| Compound | Symmetry | Functional | Remark | Result |
|---|---|---|---|---|
| W3Zn2CdAl6 | Fmmm | vdW-DF3-opt2 | - | DOS within ~0.4 eV of EF 0.139 states/eV per atom |
| tetragonal W8AlC3 | P422 | HSE06 | - | DOS within ~0.4 eV of EF 0.408 states/eV per atom; frequency of the highest optical mode at Γ in the computed cell 691.6 cm^-1 |
| hexagonal HfZrMoN3 | P-6m2 | r²SCAN | - | DOS within ~0.4 eV of EF 0.528 states/eV per atom |
| cubic AuPdSb | P213 | OFR2 | doubtful | DOS within ~0.4 eV of EF 0.420 states/eV per atom |